DFT results

aqueous-phase scission of the silicon–oxygen bond in SiF$_{3}$-OSi(OH)$_{3}$ (a molecular model for SiO$_{2}$) by the F⁻ ion, 1 further explicit water, etchant at 1 mol/L, associative path by ωB97M-V/SMD//B3LYP-D4 (remark: this method missed its lab check; with so few waters the separated reactants lie too high, so the etchant seems too reactive) -> reactant-complex free energy at 25 °C, referenced to the free reactants -19.3 kJ mol⁻¹, G(TS1) − G(separated reactants) for Si–F formation at 25 °C -18.4 kJ mol⁻¹, free energy of intermediate 1 (adduct) at 25 °C with respect to the separated reactants -76.8 kJ mol⁻¹, ΔG‡(TS2) with respect to the separated reactants for Si–O bond formation at 25 °C -56.7 kJ mol⁻¹, second-intermediate free energy referenced to the free reactants (adduct, 25 °C) -66.6 kJ mol⁻¹, ΔG(TS3, Si–O cleavage + H transfer) vs. separated reactants at 25 °C -6.4 kJ mol⁻¹
the aqueous cleavage of the Si-H bond of Si(SiH3)(OH)2-H (a cluster model of silicon) by water (helped by H3PO4), 3 further explicit waters, etchant at 1 mol/L, associative path by ωB97M-V/C-PCM//B3LYP-D4 (remark: this method missed its lab check) -> reactant-complex free energy at 25 °C, referenced to the free reactants 10.3 kJ mol⁻¹, G(adduct intermediate) − G(separated reactants) at 25 °C 92.3 kJ mol⁻¹, Gibbs free energy ΔG at 25 °C of the second transition state, in which the Si–H bond breaks and hydrogen is transferred, referenced to infinitely separated reactants 90.8 kJ mol⁻¹, free energy of the product complex with respect to the isolated reactants at 25 °C -76.4 kJ mol⁻¹
Ta–N bond scission in TaO(OH)$_{2}$-NHTaO(OH)$_{2}$ (oxidized Ta nitride surface cluster) by aqueous H$_{2}$O$_{2}$ with retention of the O–O bond, 3 additional explicit water molecules, 1 M etchant, pathway in which the metal first binds the incoming group by r2SCAN-D4/SMD//B3LYP-D4 (remark: this method missed its lab check; includes the metal's uptake of water; the metal may hold too few waters; forms with a further bridge, which can be much lower, were left out) -> reactant-complex free energy at 25 °C, referenced to the free reactants -101.3 kJ mol⁻¹, G(TS1) − G(separated reactants) for Ta–O formation at 25 °C -93.2 kJ mol⁻¹, relative Gibbs energy of intermediate 1 (bond intact, new group other than H2O on the metal center, 25 °C, separated reactants = 0) -115.0 kJ mol⁻¹, ΔG of the second intermediate vs. separated reactants (bond intact, new ligand other than H2O on the metal, 25 °C) -116.8 kJ mol⁻¹
F⁻ attack on the germanium model cluster Ge(GeH$_{3}$)(OH)$_{2}$-GeH$_{3}$ with Ge–Ge bond rupture in aqueous solution, no explicit water beyond the model, etchant concentration 1 mol·L⁻¹, associative mechanism by LC-ωPBE-D3(BJ)/SMD//B3LYP-D4 (remark: this method missed its lab check; with so few waters the separated reactants lie too high, so the etchant seems too reactive) -> reactant-complex free energy at 25 °C, referenced to the free reactants -20.2 kJ mol⁻¹, G(TS1) − G(separated reactants) for Ge–F formation at 25 °C -3.8 kJ mol⁻¹, free energy of intermediate 1 (adduct) at 25 °C with respect to the separated reactants -15.4 kJ mol⁻¹, ΔG$_{TS2}$ (Ge-Ge breaking, T = 25 °C, relative to the free reactants) 44.6 kJ mol⁻¹, ΔG(IM2) relative to isolated reactants (bond cleaved, new group on central atom, T = 25 °C) 38.2 kJ mol⁻¹, TS3 free energy referenced to the free reactants (H transfer, 25 °C) 59.1 kJ mol⁻¹
NH$_{3}$-assisted aqueous hydrolysis of the Si-Si bond of SiF$_{2}$-Si on a cage edge, in a ten-atom silicon cluster model capped with H mimicking a (100) face, with 3 extra explicit water molecules and 1 M etchant, via an associative route by LC-ωPBE-D3(BJ)/SMD//B3LYP-D4 (remark: this method missed its lab check) -> reactant-complex free energy at 25 °C, referenced to the free reactants 31.9 kJ mol⁻¹, G(TS1) − G(separated reactants) for Si–O formation at 25 °C 30.9 kJ mol⁻¹, free energy of intermediate 1 (adduct) at 25 °C with respect to the separated reactants 11.3 kJ mol⁻¹, Gibbs energy ΔG of transition state 2 (transfer of hydrogen) relative to the infinitely separated reactants at 25 °C 12.8 kJ mol⁻¹, second-intermediate free energy referenced to the free reactants (adduct, 25 °C) -23.9 kJ mol⁻¹, ΔG$_{TS3}$ relative to the separated reactants, Si-Si cleavage, 25 °C 26.0 kJ mol⁻¹
HF-mediated V–O bond scission in the V$_{2}$O$_{5}$ model cluster VO(OH)$_{2}$-OVO(OH)$_{2}$ in water, 3 additional explicit water molecules, 1 M etchant, pathway in which the metal first binds the incoming group by PBE0-D3(BJ)/SMD//B3LYP-D4 (remark: this method missed its lab check; includes the metal's uptake of water; the metal may hold too few waters; forms with a further bridge, which can be much lower, were left out) -> reactant-complex free energy at 25 °C, referenced to the free reactants 25.6 kJ mol⁻¹, relative Gibbs energy of intermediate 1 (bond intact, new group other than H2O on the metal center, 25 °C, separated reactants = 0) -8.9 kJ mol⁻¹, Gibbs energy ΔG of transition state 2 (transfer of hydrogen) relative to the infinitely separated reactants at 25 °C 31.9 kJ mol⁻¹, ΔG of the second intermediate vs. separated reactants (bond intact, new ligand other than H2O on the metal, 25 °C) 30.5 kJ mol⁻¹, free energy of the third transition state (V-O bond breaking) with respect to the isolated reactants at 25 °C 48.8 kJ mol⁻¹
H$_{2}$O$_{2}$-induced oxidation in water of the In–P linkage in an In(OH)$_{2}$(H$_{2}$O)–PH$_{2}$ cluster representing InP, cluster-continuum, 1 added explicit waters, etchant at 1 M, stepwise oxidative path by ωB97M-V/C-PCM//B3LYP-D4 (remark: this method missed its lab check; includes the metal's uptake of water; the metal may hold too few waters) -> reactant-complex free energy at 25 °C, referenced to the free reactants -9.2 kJ mol⁻¹, Gibbs energy of I1 relative to the free reactants, with the bond whole and no new non-water group on the metal once the oxidant has split, at 25 °C -309.7 kJ mol⁻¹, ΔG‡(TS2) with respect to the separated reactants for In–O bond formation at 25 °C -305.2 kJ mol⁻¹, Gibbs energy of the second intermediate relative to the separated reactants (with the bond whole and a new group other than water on the metal after the oxidant has split, 25 °C) -317.9 kJ/mol, Gibbs energy of the third intermediate relative to the separated reactants (with the bond whole and a new group other than water on the metal after the oxidant has split, 25 °C) -299.6 kJ/mol, Gibbs free energy of the fourth transition state (In-P bond cleavage) relative to the separated reactants at 25 °C -287.3 kJ mol⁻¹
aqueous cleavage of the Si-C bond of SiH-CH2 at a corner of the cage Si4(CH2)6, whose other corners bear H (a cluster model of SiC) by HF, 3 additional explicit water molecules, 1 M etchant, direct pathway without adduct formation by r2SCAN-D4/SMD//B3LYP-D4 (remark: this method missed its lab check) -> reactant-complex free energy at 25 °C, referenced to the free reactants 26.7 kJ mol⁻¹, ΔG(TS1) relative to reactants at infinite separation, 2 H transfers, 25 °C 170.1 kJ mol⁻¹, ΔG of the pre-cleavage intermediate measured from the separated reactants at 25 °C 170.4 kJ mol⁻¹, Gibbs energy of the second transition state relative to the separated reactants (Si-F forms and Si-C breaks, 25 °C) 184.3 kJ/mol, free energy of the product complex with respect to the isolated reactants at 25 °C -62.7 kJ mol⁻¹
H$_{3}$O⁺-assisted cleavage of the Si–N bond of Si(OH)F$_{2}$-NHSiH$_{3}$ (a Si3N4 model cluster) by H$_{3}$PO$_{4}$ in water, 3 extra explicit H2O, [preassociated etchant] = 1 M, associative mechanism by ωB97M-V/SMD//B3LYP-D4 (remark: this method missed its lab check) -> reactant-complex free energy at 25 °C, referenced to the free reactants 28.4 kJ mol⁻¹, G(TS1) − G(separated reactants) for Si–O formation at 25 °C 51.3 kJ mol⁻¹, free energy of intermediate 1 (adduct) at 25 °C with respect to the separated reactants 34.7 kJ mol⁻¹, Gibbs energy ΔG of transition state 2 (transfer of hydrogen) relative to the infinitely separated reactants at 25 °C 49.2 kJ mol⁻¹, second-intermediate free energy referenced to the free reactants (adduct, 25 °C) 1.6 kJ mol⁻¹, free energy of the product complex with respect to the isolated reactants at 25 °C -34.1 kJ mol⁻¹
Si-O bond-breaking step in wet etching of low-k SiCOH (modeled by the Si(CH$_{3}$)(OH)$_{2}$-OSiH$_{3}$ cluster) by HF in water, 1 further explicit water, etchant at 1 mol/L, associative path by LC-ωPBE-D3(BJ)/SMD//B3LYP-D4 (remark: this method missed its lab check) -> reactant-complex free energy at 25 °C, referenced to the free reactants 21.2 kJ mol⁻¹, free energy of TS1 with respect to the isolated reactants at 25 °C (Si–F formation with 2 H transfers) 90.9 kJ mol⁻¹, G(adduct intermediate) − G(separated reactants) at 25 °C 61.6 kJ mol⁻¹, ΔG‡ of TS2 (Si–O scission with 2 H transfers, 25 °C) measured from the separated reactants 81.4 kJ mol⁻¹, free energy of the product complex with respect to the isolated reactants at 25 °C 10.4 kJ mol⁻¹
wet-chemical oxidation of the Ge-Ge bond in the germanium model cluster GeH$_{2}$(OH)-GeH$_{3}$ by aqueous peracetic acid containing HF, nonconcerted oxidation, 3 additional explicit H₂O, 1 M preformed etchant complex by PBE0-D3(BJ)/SMD//B3LYP-D4 (remark: this method missed its lab check) -> reactant-complex free energy at 25 °C, referenced to the free reactants 14.1 kJ mol⁻¹, free energy of TS1 with respect to the isolated reactants at 25 °C (Ge–O formation with 2 H transfers) 45.0 kJ mol⁻¹, G(adduct intermediate) − G(separated reactants) at 25 °C 22.5 kJ mol⁻¹, TS2 free energy at 25 °C referenced to infinitely separated reactants (Ge-O bond making, Ge-Ge and O-O bond breaking, 2 H transfers) 95.6 kJ mol⁻¹, free energy of the product complex with respect to the isolated reactants at 25 °C -359.3 kJ mol⁻¹
aqueous cleavage of the Sn-O bond of Sn(OH)3-OZn(OH)(H2O)2 (a cluster model of an oxide of In, Ga, Zn or Sn, such as IGZO or ITO) by HF with H3O⁺, explicit solvation by 3 extra waters, 1 molar etchant in preassociated form, bond from metal to entering group formed first by r2SCAN-D4/SMD//B3LYP-D4 (remark: this method missed its lab check; includes the metal's uptake of water; the metal may hold too few waters; forms with a further bridge, which can be much lower, were left out) -> reactant-complex free energy at 25 °C, referenced to the free reactants -159.3 kJ mol⁻¹
Si–N bond cleavage in the silicon nitride cluster model Si(NHSiH$_{3}$)$_{2}$(NH$_{2}$)-NHSiH$_{3}$ by HF with H$_{3}$PO$_{4}$ in aqueous solution, 3 extra explicit H2O, [preassociated etchant] = 1 M, associative mechanism by PBE0-D3(BJ)/SMD//B3LYP-D4 (remark: this method missed its lab check) -> reactant-complex free energy at 25 °C, referenced to the free reactants -19.0 kJ mol⁻¹, Gibbs free energy difference ΔG at 25 °C of transition state 1 (Si-F formation accompanied by H transfer) with respect to the sum of the isolated reactants 21.6 kJ mol⁻¹, free energy of intermediate 1 (adduct) at 25 °C with respect to the separated reactants -43.1 kJ mol⁻¹, Gibbs energy ΔG of transition state 2 (transfer of hydrogen) relative to the infinitely separated reactants at 25 °C -41.9 kJ mol⁻¹, second-intermediate free energy referenced to the free reactants (adduct, 25 °C) -44.8 kJ mol⁻¹, free energy of the third transition state (Si-N bond breaking) with respect to the isolated reactants at 25 °C -22.3 kJ mol⁻¹
Si–N bond cleavage in the silicon nitride cluster model Si(NH$_{2}$)$_{2}$(OH)-NH$_{2}$ by HF with HCl in aqueous solution, 3 extra explicit H2O, [preassociated etchant] = 1 M, associative mechanism by ωB97M-V/SMD//B3LYP-D4 (remark: this method missed its lab check) -> reactant-complex free energy at 25 °C, referenced to the free reactants -36.9 kJ mol⁻¹, G(TS1) − G(separated reactants) for Si–O formation at 25 °C -27.5 kJ mol⁻¹, free energy of intermediate 1 (adduct) at 25 °C with respect to the separated reactants -61.2 kJ mol⁻¹, G$_{rel}$ of the 2nd TS (2 H transfers, T = 25 °C, zero at isolated reactants) -40.5 kJ mol⁻¹, second-intermediate free energy referenced to the free reactants (adduct, 25 °C) -97.5 kJ mol⁻¹, free energy at 25 °C of the third activated complex (2 hydrogen transfers) with the separated reactants taken as zero -78.0 kJ mol⁻¹
the aqueous cleavage of the V-O bond of VO(OH)2-OVO(OH)2 (a cluster model of V2O5) by F⁻, 3 further explicit waters, etchant at 1 mol/L, a path on which the metal first binds the new group by PBE0-D3(BJ)/SMD//B3LYP-D4 (remark: this method missed its lab check; a structure keeps a stray imaginary mode; includes the metal's uptake of water; the metal may hold too few waters; forms with a further bridge, which can be much lower, were left out) -> reactant-complex free energy at 25 °C, referenced to the free reactants -13.9 kJ mol⁻¹
aqueous Ge–N bond cleavage by H2O in GeF$_{3}$-NH$_{2}$ (oxidized Ge nitride surface cluster), associative reaction in pure water with 3 more waters included explicitly by r2SCAN-D4/SMD//B3LYP-D4 (remark: this method missed its lab check) -> reactant-complex free energy at 25 °C, referenced to the free reactants 24.2 kJ mol⁻¹, free energy of intermediate 1 (adduct) at 25 °C with respect to the separated reactants -27.2 kJ mol⁻¹, Gibbs energy ΔG of transition state 2 (transfer of hydrogen) relative to the infinitely separated reactants at 25 °C -31.0 kJ mol⁻¹, second-intermediate free energy referenced to the free reactants (adduct, 25 °C) -38.4 kJ mol⁻¹, free energy at 25 °C of the third activated complex (2 hydrogen transfers) with the separated reactants taken as zero -36.1 kJ mol⁻¹, free energy of adduct intermediate IM3 with respect to the isolated reactants at 25 °C -62.4 kJ mol⁻¹